Simulation summary

Hf (P63/mmc), Ta diffusion by exchange with a vacancy, on Hf's site, paired with a vacancy of Hf by r²SCAN => m_Ta at the TS 0 μ_B, relaxation volume ΔV_rel at the transition state -13.5 Å3, nearest tantalum-hafnium distance at the transition state 2.69 angstrom